ScCuOSe in P4/nmm / r2SCAN (remark: doubtful) / hole eff. mass (directional harmonic avg.): 0.616 m_0
Mg2Nb2Ti in I4/mmm / HSE06 / ΔEf: 0.13 eV atom⁻¹
Al6Sn5 in R-3c / MACE-MPA-0 (machine-learned potential) / G_VRH: 10.58 GPa / VRH Young's modulus: 29.57 GPa / single-crystal elastic constant C11: 62.81 GPa / single-crystal elastic constant C12: 36.60 GPa / single-crystal elastic constant C13: 40.66 GPa / single-crystal elastic constant C33: 78.46 GPa
Pb2BiSbSe5 in Cm, on the lattice of Sn2BiSbSe5 / PET-MAD-S 1.6 (machine-learned potential) / wavenumber of the lowest-lying optical phonon at the Brillouin zone centre (negative if imaginary): -86.17 cm-1
Ag3AuAl4 in P4/mmm / PET-OMat-S (machine-learned potential) / wavenumber of the lowest-lying optical phonon at the Brillouin zone centre (negative if imaginary): 38.54 cm-1
TiIrGa5 in P4/mmm / PET-OMat-S (machine-learned potential) / single-crystal elastic constant C44: 41.36 GPa / VRH Poisson's ratio: 0.338 / polycrystalline longitudinal elastic wave velocity vl: 4.291 km s⁻¹ / transverse acoustic velocity vT in polycrystalline form: 2.125 km s⁻¹ / ΘD (elastic): 277.7 K
Ca2NiPt3 in R-3m / PET-OMat-S (machine-learned potential) / volume: 18.0 Å^3/atom
CuHf2Sb3 in P-4m2 / r²SCAN-L / electronic density of states near the Fermi level (within about 0.2 eV): 0.501 states/eV per atom
Cu2AgZn in P4/mmm / HSE03 / K0: 106 GPa
MnSiO3 in Pmma / TASK (remark: not the ground state) / total magnetic moment per atom: 1.00 μB per atom
ScZn3GaO6 in R3m / PBEsol / wavenumber of the lowest-lying optical phonon at the Brillouin zone centre (negative if imaginary): 59.33 cm-1 / average ε∞: 4.522 / static refractive index n(0) averaged over directions: 2.127
InAl4N5 in R3m / PBEsol / hole eff. mass (directional harmonic avg.): 0.707 m_0 / G_VRH: 95.84 GPa / VRH Young's modulus: 244.8 GPa / single-crystal elastic constant C11: 337.8 GPa / single-crystal elastic constant C12: 111.4 GPa
ZrNi6Al in P4/mmm, -1.5% biaxial strain in the (110) plane / EAM (force field) (remark: without LO-TO splitting) / highest optical phonon frequency at Γ: 343 cm-1
Cs2MgI3Br in Immm / PET-OMAD-S (machine-learned potential) / volume: 41.6 Å^3/atom
Cu2GaBTe4 in I-4 / HSE06 / frequency of the highest optical mode at Γ in the computed cell: 513.1 cm-1
Cu3Au-type Pt3Cd / rev-vdW-DF2 (remark: doubtful: differences from other cells or methods may come from unequal k-meshes, smearings or other settings) / wavenumber of the lowest-lying optical phonon at the Brillouin zone centre (negative if imaginary): 109.6 cm-1
ZrMo2O8 in Pmn21, +2% uniaxial strain along [010] / PET-OMAD-S (machine-learned potential) / total energy per atom referenced to zero strain: 0.919 meV atom⁻¹ / uniaxial stress (+ tensile, − compressive): 0.788 GPa
Ti3Cr2 in R-3m / SevenNet-0 (machine-learned potential) (remark: doubtful: it relaxed to a cell whose proportions differ from the given one's by over 8%) / K0: 126 GPa
Ti3CuZn2 in P4mm / PBEsol / transverse acoustic velocity vT in polycrystalline form: 2.711 km s⁻¹ / ΘD (elastic): 370.2 K
Cu2ZrP2 in P-3m1, +4.5% uniaxial strain along [0001] / MS-PBEl / computed VBM–CBM gap: 0.00 eV
V2Se2BrCl in Pm / rVV10 / frequency of the highest optical mode at Γ in the computed cell: 317.5 cm-1 / largest atomic spin magnetic moment: 1.887 μ_B
CaSnO3 in R-3, -1% biaxial strain in the (0001) plane / LDA / total energy per atom referenced to zero strain: 2.520 meV atom⁻¹ / average in-plane stress (tensile positive): -3.110 GPa
DyTi2Co2 in I4/mmm / SevenNet-0 (machine-learned potential) (remark: doubtful: it relaxed to a cell whose proportions differ from the given one's by over 8%) / ΔEf: -0.35 eV atom⁻¹
VAgAl2 in P4/mmm / rMS-RPBEl (remark: doubtful) / average vF: 3.882 10⁵ m/s